First-principles data

RPBE predicts that Mg diffusion along the Σ5 (310)[001] symmetric tilt grain boundary in fcc Cu (remark: the same calculation in r2SCAN missed its lab check) has a migration energy of the substitutional magnesium–copper vacancy complex along [001] of 1.14 eV, a migration energy of the substitutional magnesium–copper vacancy complex along [1-30] of 1.18 eV and a migration energy of the Mg interstitial or interstitialcy along [1-30] of 1.31 eV.